Calculated properties

monoclinic ZnC4H4Se4 in C2
functional: GGA-PBEsol
remark: without LO-TO splitting
highest phonon wavenumber at q = 0 (without LO–TO splitting): 2941 1/cm